DFT results

formula; space group; case; theory; remark; result; measured
PbBi2Se4; R-3m, No. 166; -; rVV10; -; theoretical bandgap energy 0.26 eV; band gap = 0.32 eV
LiNbO3-type MgSiO3; -; neutral vacant Si site (Va_Si), 40-atom supercell; DFT-PBEsol; -; "total spin magnetic moment of the cell 4 μ_B; highest spin moment of any atom 0.372 μ_B"; -
wurtzite SiC; -; (11-20) facet, 7.7 Å slab, dangling bonds saturated with H; WC; -; ionization potential (IP) 5.16 eV; -
Hf2TiC3; P-3m1, No. 164; -; WC; -; density of states within about 0.4 eV of the Fermi energy 0.153 states/eV per atom; -
LiFeAs; P4/nmm, No. 129; (100) facet, 3.8-Å-thick slab; revPBE; doubtful: it includes the strain energy of another functional's geometry; surface energy γ 0.92 J m⁻²; -
FeCoNi; Imm2, No. 44; (100) facet, 6.0-Å-thick slab; DFT (LDA); -; highest spin moment of any atom 2.740 μ_B; -
MgCu2; Fd-3m, No. 227; Ni replacing Cu (Ni_Cu), sublattice concentration 1/16; RPBE; doubtful: it includes the strain energy of another functional's geometry; substitution energy E_sub 0.01 eV; -
Si2CGe; P3m1, No. 156; B replacing C (B_C) (site 3 of 4), sublattice concentration 1/12; DFT-PBE; -; substitution energy E_sub -1.02 eV; -
Mo3Fe3Al2C2; P-4m2; Cr substituting for Mo (site 2 of 2), 16.7% Cr; DFT-r2SCAN; -; "density of states within about 0.4 eV of the Fermi energy 0.713 states/eV per atom; spin polarization near the Fermi level -22.98 %; total spin magnetic moment of the cell 14.09 μ_B; highest spin moment of any atom 2.351 μ_B"; -
ordered Sn0.4Si0.1Ge0.5; R3m, No. 160; N replacing Ge (N_Ge) (next to 3 Ge and 1 Sn), x_N = 20%; DFT-PBEsol; -; density of states within about 0.4 eV of the Fermi energy 0.261 states/eV per atom; -
Cu6SnGe; Pmm2; -; DFT-PBE; -; theoretical bandgap energy 0.00 eV; -
lonsdaleite (C); P63/mmc, No. 194; (10-10) facet, 6.5 Å slab, dangling bonds saturated with H; HSEsol; -; theoretical bandgap energy 3.11 eV; bulk C (diamond, Fd-3m): band gap = 5.4 eV (300 K)
In3Ga5Se8; -; sheet; DFT-PBEsol; -; electron affinity χ 4.15 eV; -
B11 ZrAg; P4/nmm, No. 129; (110) facet, 4.9-Å-thick slab; rev-vdW-DF2; -; work function 4.24 eV; -
anti-CdCl2-type Cs2O; R-3m, No. 166; (11-20) facet, 10.3-Å-thick slab; DFT-PBEsol; -; electron affinity χ 1.44 eV; Cs2O (R-3m): electron affinity = 0.6 eV
SnBiSbTe4; R3m, No. 160; neutral Bi antisite on the Te site (Bi_Te) (next to 3 Bi), 28 atoms per supercell, pure elements as reference; DFT (LDA); doubtful: it includes the strain energy of another functional's geometry; energy of formation 0.55 eV; -
Na3AlGeSe; Ima2, No. 46; -; PET-OMat-S (machine-learned potential); -; atomic volume 25.7 Å^3/atom; -
Sb2STe2; R3m, No. 160; two-dimensional crystal, 1L; DFT (LDA); doubtful; ionization potential (IP) 5.98 eV; -
PtCuAl3; P-3m1, No. 164; Pb replacing Al (Pb_Al) (next to 6 Al, 1 Cu and 4 Pt), sublattice concentration 1/18; optB86b-vdW; doubtful: it includes the strain energy of another functional's geometry; substitution energy E_sub 2.63 eV; -
AuSn2Sb2; C2/c, No. 15; (001) facet, 9.8-Å-thick slab; DFT-PBEsol; -; density of states within about 0.2 eV of the Fermi energy 0.360 states/eV per atom; -
Ba3TiO5; I4/mcm, No. 140; neutral vacant Ba site (Va_Ba) (10-fold site), 36-atom supercell; PBE0; -; "theoretical width of the largest electronic gap close to EF 4.245 eV; theoretical HOMO-LUMO energy gap ΔEHL 0.000 eV; total spin magnetic moment of the cell 2 μ_B; highest spin moment of any atom 0.419 μ_B"; -
MgHf2O5; Cmcm, No. 63; -; rSCAN; -; theoretical bandgap energy 5.48 eV; -
Cs4CaPbSn2Br12; I4/mmm, No. 139; -; AM05; -; average electron effective mass 0.21 m_0; -
CdHgZn3S5; R3m; -; Stillinger-Weber (force field); -; "second-order elastic constant C44 26.51 GPa; VRH Poisson's ratio 0.330; polycrystalline longitudinal elastic wave velocity vl 4.991 km/s; polycrystalline shear wave velocity 2.512 km/s; Debye temperature derived from elastic moduli 300.5 K"; -